DFT results

ZrTa2NbN4 (space group Cmmm), at 3 GPa
functional: GGA-PBE
atomic volume: 11 Å³/atom

GaAl<sub>3</sub>N<sub>4</sub> (space group P3m1), under biaxial strain of +1.5% in the (0001) plane
functional: MACE-MPA-0 (machine-learned potential)
atomic volume: 11 Å³/atom

CoNiC₂ (space group P4/mmm)
functional: MACE-MPA-0 (machine-learned potential)
atomic volume: 8 Å³/atom

Nb6InPb (space group Pm-3), -3% biaxial strain in the (001) plane
functional: PET-OMAD-S (machine-learned potential)
atomic volume: 18 Å³/atom